With rev-vdW-DF2, we obtain for the Ni(CH3N(CH2)CH2CH2N(CH3)CH3) adsorbate on the NiAl(110) slab with a terminating layer of Al and Ni (remark: this method missed its lab check) a ΔE_form (ref. Ni(s), CH4(g), NH3(g), H2(g)) of 5.46 eV.
Calculations on a single Mo atom on a free-standing 1H-MoS2 sheet one layer thick, with one S vacancy on its upper face, stretched 4% biaxially (adatom site after deposition from below) with r²SCAN+rVV10 yield an atoms-in-molecules (AIM) charge on Mo of 0.67 e, a Hirshfeld magnetic moment of Mo of 0.00 μ_B, a total magnetic moment of 0 μ_B, a minimum Mo–S separation of 2.40 Å and a shortest Mo–Mo interatomic distance of 2.43 Å.